Within r2SCAN, an O atom (bonded to 1 In and 2 Ga at 1.84 to 2.16 Å) in amorphous InGaZnO4 cooled from the melt at 3 K/ps (defect-free, quenched sample 6) (remark: such values missed their lab check; a learned potential made the glass) is found to have a NQCC C_Q for ¹⁷O of 5.87 MHz and an electric-field-gradient (EFG) asymmetry η of 0.55. Within HSE06-D3(BJ)//r2SCAN+rVV10 with a ωB97M-V cluster correction, the etch step (*NH)2(*O)SiF + HF(g) + NH3(g) → (*NH)2SiF2 + *OH + NH3(g) (HF breaking the Si-O back bond, with NH3 as the proton's relay; NH in place of two of the site's O neighbours) on low-cristobalite SiO2(101) carrying 4.9 single silanol (≡Si–OH) sites per nm² (1.63 nm² cell) (remark: not checked against measurements; a proton is already shared or passed in the adsorbed state) is found to have a co-adsorption energy of the two reactant molecules (negative if bound) of -1.67 eV. gaseous WCl3Br (name: bromotrichlorotungsten) was studied in G0W0@ωB97X-D3(BJ)//ωB97X-D3(BJ) (remark: not checked against measurements), where its binding energy of occupied level 7, counted from the highest, with levels of like energy grouped equals 12.8 eV, its binding energy of occupied level 8, counted from the highest, with levels of like energy grouped equals 13.1 eV, its binding energy of occupied level 9, counted from the highest, with levels of like energy grouped equals 13.1 eV, its binding energy of occupied level 10, counted from the highest, with levels of like energy grouped equals 13.4 eV, its binding energy of occupied level 11, counted from the highest, with levels of like energy grouped equals 13.9 eV and its binding energy of occupied level 12, counted from the highest, with levels of like energy grouped equals 14.5 eV. Within r2SCAN, an O atom (bonded to 1 In and 3 Zn; 2.91 Å from the defect) at an O vacancy holding one H (charge -1; as H on metal; the missing O was bonded to 1 In and 2 Zn; nearest metals Zn at 1.9 Å, Zn at 2.0 Å, In at 2.4 Å, In at 2.7 Å and Zn at 2.8 Å) in amorphous phase of In-Ga-Zn-O with 5:1:6 cation stoichiometry (remark: such values missed their lab check; a learned potential made the glass; metals trap two of the electrons, and in HSE06 such forms are almost never as stable as charge +1) is found to have a NQCC C_Q for ¹⁷O of 1.09 MHz and an electric-field-gradient (EFG) asymmetry η of 0.87. An ordered alloy with Bi on 1 of 16 Mo sites in Mo in Im-3m (neutral Mo15Bi cell of symmetry Pm-3m, in tension along [100], other stresses relaxed) was studied in r2SCAN, where its d(Mo–Mo) (most elongated Mo–Mo bond, tensile strain ε = 12.5%) equals 3.782 Å, its d(Mo–Mo) (most elongated Mo–Mo bond, tensile strain ε = 13.5%) equals 3.827 Å, its d(Mo–Mo) (most elongated Mo–Mo bond, tensile strain ε = 15%) equals 3.897 Å and its d(Mo–Mo) (most elongated Mo–Mo bond, tensile strain ε = 17.5%) equals 4.002 Å. Within HSE06 on r2SCAN geometries, an O atom (bonded to 1 In, 1 Ga and 2 Zn; to 1 In, 1 Ga and 1 Zn without the defect; 2.77 Å from the defect) at an O vacancy with one H 2.1 Å away (charge -1; as H on metal; the missing O was bonded to 2 Ga and 1 Zn; the metals nearest to the vacant site are Ga at 1.4 Å, Ga at 1.4 Å, Zn at 2.1 Å, In at 3.1 Å and Zn at 3.1 Å) in amorphous phase of In-Ga-Zn-O with 1:1:2 cation stoichiometry (remark: such values missed their lab check; a learned potential made the glass; metals trap two of the electrons, and in HSE06 such forms are almost never as stable as charge +1) is found to have a NQCC C_Q for ¹⁷O of 2.61 MHz. Within r2SCAN, a free-standing 1.04 nm diameter [110] nanowire of TaC in Fm-3m (24 atoms per repeat, as Ta12C12) (remark: not checked against measurements) is found to have an energy per atom relative to the bulk crystal at 0 K of 0.893 eV atom⁻¹ and an effective surface energy γ_eff at 0 K (excess energy per nominal area) of 3.33 J/m^2. Within PBEsol, the band of the bend of GeH bonded to Ge and two Si (2 modes per cell) at the reacting site after the step O-H* + Hf(NMe2)4 → O-Hf(NMe2)3* + HNMe2 on Si0.5Ge0.5(100) in which the dimer Si carries OH and the dimer Ge carries H, alternating sides along the row (1.2 nm² cell) (remark: not checked against measurements; one random arrangement of the alloy; the product may have lower forms; rough, from few k-points) is found to have an I_IR per cell (in-plane, x + y) of 790 km/mol. Within HSE06, Si on Al's site next to Ti on Al's site in wurtzite AlN in P63mc (charge -1, spin 3/2, about C1 symmetry) is found to have a spin population summed over all Al atoms of 0.58 electrons, a spin population summed over all N atoms of 0.53 electrons, a spin population summed over all Si atoms of 0.03 electrons and a spin population summed over all Ti atoms of 1.87 electrons. WCl on Si-terminated tetragonal WSi2(112) with 12.1 preadsorbed Si atoms/nm² (1.24 nm² cell) was studied in rev-vdW-DF2, where its d_min(W–Si), adsorbate W to surface Si equals 2.48 Å, its shortest bond from adsorbate W to surface W equals 3.17 Å and its length of the W–Cl bond in the adsorbed state equals 2.42 Å. Within binary-encounter-Bethe (BEB) theory on G0W0 levels//ωB97X-D3(BJ), gaseous RuMe4 (name: tetramethylruthenium) (remark: not checked against measurements) is found to have a Maxwellian electron-impact ionization rate coefficient at T_e = 2 eV of 9.9e-16 m³/s, a Maxwellian electron-impact ionization rate coefficient at T_e = 3 eV of 6.4e-15 m³/s, a Maxwellian electron-impact ionization rate coefficient at T_e = 5 eV of 3.5e-14 m³/s and a Maxwellian electron-impact ionization rate coefficient at T_e = 10 eV of 1.6e-13 m³/s. the Si–Si bond-breaking reaction in H2O solution between the NH2O⁻ anion and an edge SiF2-Si unit of the H-saturated Si10 cage representing a silicon (100) facet (3 further explicit waters, etchant at 1 mol/L, associative path) was studied in r2SCAN-D4/SMD//B3LYP-D4 (remark: this method missed its lab check), where its Gibbs free energy of the product complex relative to the separated reactants at 25 °C equals -133.3 kJ/mol. Within ωB97M-V/SMD//B3LYP-D4, the third transition state in the aqueous cleavage of the Hf-O bond of HfF3-OSi(OH)3 (a cluster model of a silicate of Hf) by HCl (3 further explicit waters, etchant at 1 mol/L, its parts already together, a path on which the metal first binds the new group; at this point: Hf-O breaks) is found to have a bond order (Wiberg) of the Hf–O linkage to the departing fragment of 0.11, an IAO charge on the central Hf atom of 1.77 e and an IAO partial charge of the leaving oxygen atom of -0.88 e. Within rev-vdW-DF2, the Langmuir–Hinshelwood step TiF* + H* → Ti* + HF* on the Si/Ti-terminated (0001) face of Ti5Si3 is found to have a r(Ti···F) of the scissile bond in the transition structure of 3.27 Å, a length of the forming F-H bond in the transition state of 1.11 Å, a rigid-slab imaginary frequency at the first-order saddle point, given as a positive number of 473 cm⁻¹, a net Bader charge on the adsorbate in the activated complex of 0.53 e and a ZPE correction to the forward barrier of -0.08 eV. the MoCl5⁻-forming DEA pathway of gaseous MoCl5(hmds), e⁻ + MoCl5(hmds) → MoCl5⁻ + hmds (hmds: bis(trimethylsilyl)amido) was studied in r2SCAN-D4//ωB97X-D3(BJ) (remark: not checked against measurements; the double hybrid and the other functionals disagree), where its thermodynamic energy threshold E_thr at 0 K equals -2.48 eV. A substitutional Ge impurity at the La site in hexagonal La2O3 (charge -3) was studied in r2SCAN (remark: such values missed their lab check), where its initial-state O 1s core-level shift ΔE_B with respect to the perfect crystal for the atom at 3.7 Å from the defect centre equals -0.26 eV.